DFT results

H/Si(001)-(2×1) (fully covered apart from the reacting sites), band of the Si-H stretch of SiH2 bonded to two Si (the higher in wavenumber of 2 such; one mode per cell) at the reacting site before the step Cl* + H* → HCl(g) (with one atom from each of two neighbouring top atoms that aren't dimerised (SiH-Cl and SiH-H); each site atom also has an outer H), lateral cell size 2.4 nm²
functional: DFT-PBEsol
ν̃_harm: 2146 cm⁻¹

α-quartz silicon(IV) oxide, nitrogen–zirconium complex (N<sub>O</sub>–Zr<sub>Si</sub>), charge +2, C1 symmetry, local vibrational mode: the only one, mainly a stretch of O-N
functional: PBEsol at r2SCAN's lattice
remark: its lab check passed, but had no case like this; may lie within the host's longitudinal optical band
ν<sub>harm</sub>: 1296 cm⁻¹